Calculated properties

Calculations on Bi migration by the vacancy mechanism in WC [P-6m2] (on C's site, paired with a vacancy of C) with PBEsol on r2SCAN geometries (remark: not checked against measurements) yield a binding energy of the solute–vacancy pair (positive values mean binding) of 0.33 eV.
With DD-r2SCAN + one-dimensional multiphonon theory with HSE06 coupling, we obtain for an Au-for-Zr substitution in monoclinic zirconium dioxide [No. 14] (net spin 1 μB at charge +2 and 0 μB at charge +1, in a metastable form at charge +1) (remark: the host also self-traps holes; from an extrapolated curve; such values missed their lab check badly, and real capture can be far faster) a σ<sub>p</sub>(T = 300 K) for direct multiphonon capture of a hole at a defect of charge +1 of 2.4e-18 cm².
Calculations on the etch reaction GaF3(s) + 2 CH3CN(g) → GaF3(CH3CN)2(g) of GaF<sub>3</sub>(s) [R-3c] with rev-vdW-DF2//r2SCAN+rVV10 (remark: only r2SCAN+rVV10 has a lab check's verdict) yield an overall ΔE per removed atom of 0.78 eV.
Calculations on an O atom (bonded to 1 Ga and 2 Zn; 2.74 Å from the defect) at an O vacancy holding one H (charge -1; as H on metal; the missing O was bonded to 4 Zn; nearest metals Zn at 1.6 Å, Zn at 1.8 Å, Zn at 2.1 Å, Zn at 2.3 Å and Zn at 3.1 Å) in non-crystalline Ga-Zn oxide of metal composition Ga:Zn = 1:5 with r²SCAN (remark: such values missed their lab check; a learned potential made the glass; it may ionize in a larger cell; metals trap two of the electrons, and in HSE06 such forms are almost never as stable as charge +1) yield a NQCC C_Q for ¹⁷O of 4.88 MHz and a η<sub>Q</sub> of 0.55.
With r2SCAN+rVV10//rev-vdW-DF2, we obtain for Ir(cyclo[CCH<sub>2</sub>CH<sub>2</sub>CHCHCH<sub>2</sub>CH<sub>2</sub>CH])* → Ir* + cyclo[CCH<sub>2</sub>CH<sub>2</sub>CHCHCH<sub>2</sub>CH<sub>2</sub>CH]* on the Ir(111) surface bearing 3.9 N per nm² (1.03 nm² cell) (remark: the same calculation in rev-vdW-DF2 missed its lab check on clean surfaces' barriers; a lower path may have been missed; DFT didn't follow the whole path; the saddle is mainly another motion than the bond's breaking) a barrier height from the adsorbed reactant to the transition state of 3.18 eV.
With r2SCAN ΔSCF, we obtain for the vacancy–vacancy complex (V<sub>Hf</sub>–V<sub>O</sub>) in zircon-type hafnium silicate (charge 0, atom: O with 1 O at 1.49 Å, 1 Si at 1.71 Å and 1 Hf at 2.37 Å, 2.3 Å from the defect) (remark: such values missed their lab check) an initial-state contribution to the O 1s core-level shift relative to the perfect crystal of 2.45 eV.
With r2SCAN ΔSCF on HSE06 geometries, we obtain for an N atom (bonded to 3 Si at 1.68 to 1.77 Å; bonded to the added Si; 6.5 Å into the amorphous Si3N4 from the other interface) at interstitial Si (charge 0; 6.6 Å into the amorphous Si3N4 from the interface) in a stack of SiO2 on Si3N4 (remark: atoms' shifts narrowly missed their lab check; one small model of the interface; includes a wider rearrangement of the stack; a bond of the stack has broken; not converged with the cell's size) a ΔBE (N 1s, same atom, with defect minus without) of -0.65 eV.
Calculations on an O vacancy near the interface of HfO2/SiO2 on Si(001) (model 2) (1.0 Å into the amorphous SiO2 from interface 3, the second interface of SiO2 with HfO2, at a site bonded to 2 Si) with HISS (remark: one site in one model; a metastable level in HSE06; not converged with the cell's size; the same calculation in HSE06 missed its lab check) yield an ε(+2/+1) − E<sub>VBM</sub>, Si of 0.41 eV.